Computed values

Crystal & Symmetry & System & Theory & Remark & Defect formation energy [eV] \\
\hline
Na2Te3Mo3O16 & C2 & neutral O vacancy (site 6 of 8), 24-atom cell, from the pure elements & r²SCAN & - & 3.0 \\
PdCu2In & P4/mmm & neutral Pd-on-In antisite, 32-atom cell, from the pure elements & TM & doubtful: it includes the strain energy of another functional's geometry & 0.2 \\
B$_2$Fe$_3$U & P6/mmm & neutral missing Fe atom, 36-atom cell, chemical potentials of the pure elements & GGA-PBEsol & - & 2.4 \\
VPt14Ni & P4/mmm & neutral H interstitial, 32-atom cell, from the pure elements & GGA-PBEsol & doubtful: this method may have relaxed the cell to another structure than the given one & 0.3 \\
ScCuB & Cmcm & neutral Sc vacancy, 30-atom cell, from the pure elements & r²SCAN & - & 4.3 \\
Mg$_{2}$Pd$_{9}$In & #123 & neutral magnesium vacancy ($\mathrm{V_{Mg}}$), 24-atom supercell, referenced to the pure elements & r2SCAN+SOC & doubtful: it includes the strain energy of another functional's geometry & 3.2 \\
Ag$_{2}$AlTe$_{3}$ & #9 & neutral antisite silver on the aluminum sublattice ($\mathrm{Ag_{Al}}$), 36-atom supercell, referenced to the pure elements & AM05 & doubtful: it includes the strain energy of another functional's geometry & 2.0 \\
In$_{4}$Ga$_{3}$Sb$_{7}$ & #119 & neutral gallium interstitial ($\mathrm{Ga_{i}}$), 28-atom supercell, referenced to the pure elements & r2SCAN+D3(BJ)-ATM & - & 2.0 \\
Ti$_{2}$HfNb$_{2}$C$_{5}$ & #160 & neutral antisite niobium on the titanium sublattice ($\mathrm{Nb_{Ti}}$) (site 2 of 2), 40-atom supercell, referenced to the pure elements & HSE & doubtful: it includes the strain energy of another functional's geometry & 0.4 \\
Pt$_{3}$Ag$_{2}$ & #1 & neutral platinum vacancy ($\mathrm{V_{Pt}}$) (site 2 of 6), supercell of 30 atoms, under platinum-rich conditions & GGA-PBEsol & - & 1.4 \\
In2Ga2STe3 & R3m & neutral Te-on-In antisite (next to 3 S and 3 Te), 32-atom cell, from the pure elements & HSE & doubtful: it includes the strain energy of another functional's geometry & 1.3 \\
Hf2ZrSiC4 & P3m1 & neutral Hf vacancy (site 2 of 2), 32-atom cell, from the pure elements & HSE & - & 9.4 \\